Simulation summary

TiSi (space group Pnma), Mn$_\text{Si}$, rich limits set by the pure elements or spontaneous vacancies, ignoring other compounds by r2SCAN meta-GGA (remark: not checked against measurements) → solution energy (Ti-rich, Mn from bulk Mn) 0.42 eV, solution energy (Si-rich, Mn from bulk Mn) 2.03 eV
extra Ir atom in porous organosilicate dielectric (SiCOH) with 2 CH3 : 3 Si, charge +1, Fermi level at mid-gap, mean over cells' lowest sites by HSE06 on r²SCAN geometries (remark: not checked against measurements; the glass is a bond-switching model) → solution energy (against a free Ir atom) -2.53 eV
TaSi$_2$ (space group P6$_2$22), vanadium replacing tantalum, rich limits set by the pure elements or spontaneous vacancies, ignoring other compounds by RPBE on r²SCAN geometries (remark: not checked against measurements) → solution energy (Ta-rich, V from bulk V) 0.17 eV, solution energy (Si-rich, V from bulk V) -1.16 eV
RhSi (space group Pnma), Ti$_\text{i}$ by RPBE on r²SCAN geometries (remark: not checked against measurements) → solution energy (against bulk Ti) 2.46 eV